{"compound": "MnCoSi₂ (201̄) surface", "space_group": "P2₁", "method": "r2SCAN", "surface energy [J/m2]": 1.83}
{"compound": "YSb₃Te₆ (112̄0) surface", "space_group": "R3m", "method": "r2SCAN", "surface energy [J/m2]": 0.45}
{"compound": "P2O3F4", "space_group": "Pcca", "system": "(001) surface", "method": "r2SCAN+rVV10", "surface energy [J/m2]": 0.16}
{"compound": "chernovite (yttrium orthoarsenate)", "system": "(100)-oriented surface", "method": "r2SCAN", "surface energy [J/m2]": 0.71}
{"compound": "MnFe₄Ga (102̄) surface", "space_group": "P1̄", "method": "r2SCAN", "surface energy [J/m2]": 2.05}
{"compound": "Y₃AlN₂ (202̄1) surface", "space_group": "P6₃/mmc", "method": "r2SCAN", "surface energy [J/m2]": 1.19}
{"compound": "RuSi4P4", "space_group": "P1", "system": "(101) surface", "method": "r2SCAN+rVV10", "remark": "may be polar", "surface energy [J/m2]": 1.68}
{"compound": "dimagnesium stannide (112̄2) surface", "space_group": "P6̄2m", "method": "r2SCAN", "surface energy [J/m2]": 0.63}
{"compound": "ordered Zr₀.₇₅Ti₀.₂₅Fe₂ (022̄1) surface", "space_group": "R3m", "method": "r2SCAN", "surface energy [J/m2]": 2.50}
{"compound": "Dy₄MgCo (311) surface", "space_group": "F4̄3m", "system": "without spin polarization", "method": "r2SCAN", "surface energy [J/m2]": 1.15}
{"compound": "Hf₂TcZn (331) surface", "space_group": "Fm3̄m", "method": "r2SCAN", "surface energy [J/m2]": 2.14}
{"compound": "cubic LaTiO3", "space_group": "Pm-3m", "system": "(110) surface", "method": "r2SCAN", "surface energy [J/m2]": 1.18}
{"compound": "Fe₅Ni₂ (110) surface", "space_group": "I4/mmm", "method": "r2SCAN", "surface energy [J/m2]": 2.36}
{"compound": "As2Se2S", "space_group": "C2/m", "system": "(401) surface", "method": "r2SCAN+rVV10", "surface energy [J/m2]": 0.22}
{"compound": "TiPtSi", "space_group": "Pnma", "system": "(100) surface", "method": "r2SCAN", "surface energy [J/m2]": 2.42}
{"compound": "B2 TiBe (310) surface", "method": "PBEsol", "surface energy [J/m2]": 2.87}
{"compound": "Janus SnSeS", "space_group": "P3m1", "system": "(01-13) surface", "method": "r2SCAN+rVV10", "surface energy [J/m2]": 0.34}
{"compound": "sulvanite copper niobium sulfide (110) surface", "space_group": "P4̄3m", "method": "r2SCAN+rVV10", "surface energy [J/m2]": 0.81}
{"compound": "LaNiIn₄ (130) surface", "space_group": "Cmcm", "system": "without spin polarization", "method": "r2SCAN", "surface energy [J/m2]": 0.90}
{"compound": "ordered MgSe₀.₈S₀.₂ (101̄7) surface", "space_group": "R3̄m", "method": "r2SCAN", "surface energy [J/m2]": 0.51}
{"compound": "Ag2In2SeS3", "space_group": "C2", "system": "(11-1) surface", "method": "r2SCAN+rVV10", "surface energy [J/m2]": 0.54}
{"compound": "Ti₅S₄ (110) surface", "space_group": "I4/m", "method": "r2SCAN", "surface energy [J/m2]": 0.69}
{"compound": "Sc₂SiSe (001) surface", "space_group": "I4₁/amd", "method": "r2SCAN+rVV10", "surface energy [J/m2]": 0.93}
{"compound": "FePd₅ (151) surface", "space_group": "Cmmm", "method": "r2SCAN", "surface energy [J/m2]": 1.73}
{"compound": "spinel cadmium thiochromite (110) surface", "method": "r2SCAN", "remark": "may be polar", "surface energy [J/m2]": 0.96}
{"compound": "Cr₅Ga (202̄1) surface", "space_group": "P3̄m1", "method": "r2SCAN", "surface energy [J/m2]": 2.29}
{"compound": "CoGa₃ (101) surface", "space_group": "P4₂/mnm", "system": "without spin polarization", "method": "r2SCAN", "surface energy [J/m2]": 1.20}
{"compound": "Ti5O2", "space_group": "C2/c", "system": "(001) surface", "method": "r2SCAN", "surface energy [J/m2]": 2.22}
{"compound": "KSbS2", "space_group": "C2/c", "system": "(111) surface", "method": "r2SCAN+rVV10", "surface energy [J/m2]": 0.32}
{"compound": "greenockite (cadmium(II) sulfide)", "system": "(112̄0)-oriented surface", "method": "r2SCAN", "surface energy [J/m2]": 0.43}
{"compound": "La₂Ni₂Ge (001) surface", "space_group": "Immm", "system": "without spin polarization", "method": "r2SCAN", "surface energy [J/m2]": 0.90}
{"compound": "V₈MoTc₂ (112̄) surface", "space_group": "C2/m", "method": "r2SCAN", "surface energy [J/m2]": 3.19}